First-principles data

- amorphous SiO₂ with 4.1 OH per 100 Å² of surface, bis(cyclopentadienyl)nickel adsorbed on a full inhibitor layer of (dimethylamino)trimethylsilane (bound by SiMe3(NMe2) + H* → SiC3H9* + C2H7N; 2.8 per nm²), less one molecule per cell,, surface cell area 1.45 nm²: rev-vdW-DF2//r²SCAN+rVV10 (remark: not checked against measurements; one patch of a glass that a learned potential made; the slab has a lower form) adsorption energy of the intact molecule, negative when bound -0.63 eV
- bare W(110), HfCl4 adsorbed on a full inhibitor layer of (dimethylamino)dimethyl(3,3,3-trifluoropropyl)silane (bound by SiMe2(C2H4CF3)(NMe2) → SiC6H13NF3* + CH3*; 1.3 per nm²), 1.48 nm² cell: rev-vdW-DF2//r²SCAN+rVV10 (remark: not checked against measurements; the inhibitors move aside, over an unknown barrier) adsorption energy of the intact molecule, negative when bound -1.57 eV
- bare Ru(0001) slab, dimethylbis(methylcyclopentadienyl)hafnium adsorbed, surface cell area 1.57 nm²: rev-vdW-DF2//r²SCAN+rVV10 (remark: this method missed its lab check on desorption; the adsorbed molecule has a nearly broken bond) adsorption energy of the intact molecule, negative when bound -2.42 eV
- amorphous HfO2 with 6.7 OH per nm², tris(cyclopentadienyl)lanthanum adsorbed on a full inhibitor layer of butanethiol (bound by BuSH + OH* → C4H9S* + H2O; 3.3 per nm²), less one molecule per cell,, 1.19 nm² cell: rev-vdW-DF2//r²SCAN+rVV10 (remark: not checked against measurements; one patch of a glass that a learned potential made) adsorption energy of the intact molecule, negative when bound -1.30 eV
- clean TiN(100), tricarbonyl(trimethylenemethane)ruthenium adsorbed on a full inhibitor layer of pinacolborane (bound by HBpin → HBpin*; 2.2 per nm²), less one molecule per cell,, surface cell area 1.78 nm²: r²SCAN+rVV10 (remark: not checked against measurements; its electronic state is in doubt; the inhibitors move aside, over an unknown barrier) adsorption energy of the intact molecule, negative when bound -1.19 eV
- bare Cu(111), bis(ethylcyclopentadienyl)ruthenium adsorbed on a full inhibitor layer of butyl(dimethylamino)dimethylsilane (bound by SiMe2(nBu)(NMe2) → SiC8H20N* + ½ H2; 1.3 per nm²), 1.48 nm² cell: r²SCAN+rVV10 (remark: not checked against measurements) adsorption energy of the intact molecule, negative when bound -0.89 eV
- amorphous Al2O3 with 7.2 OH per nm², MoCl5 adsorbed on a full inhibitor layer of octylphosphonic acid (bound by OctPO3H2 → OctPO3H2*; 4.5 per nm²), less one molecule per cell,, 1.11 nm² cell: optB88-vdW//r²SCAN+rVV10 (remark: not checked against measurements; one patch of a glass that a learned potential made; the reference layer relaxed to a lower form; the slab has a lower form) adsorption energy of the intact molecule, negative when bound -1.27 eV
- bare Pt(111) slab, tetrakis(dimethylamido)hafnium adsorbed on a full inhibitor layer of butanal (bound by butanal → C4H7O* + ½ H2; 5.4 per nm²), less one molecule per cell,, surface cell area 1.67 nm²: optB88-vdW//r²SCAN+rVV10 (remark: not checked against measurements; the reference layer relaxed to a lower form) adsorption energy of the intact molecule, negative when bound -0.93 eV